SiO2 (No. 152), low-quartz structure, shear plane (01-11), shear direction [-12-1-3], all other stresses zero; r²SCAN (remark: the indices depend on the axes' setting, which may be turned 180° about c from the usual one); Si-O bond length (most elongated bond of this type) under a shear strain of 0%: 1.617 Å; Si-O bond length (most elongated bond of this type) under a shear strain of 1.4%: 1.616 Å; Si-O bond length (most elongated bond of this type) under a shear strain of 3.5%: 1.616 Å; Si-O bond length (most elongated bond of this type) under a shear strain of 7%: 1.615 Å; Si-O bond length (most elongated bond of this type) under a shear strain of 10.5%: 1.615 Å; Si-O bond length (most elongated bond of this type) under a shear strain of 14%: 1.616 Å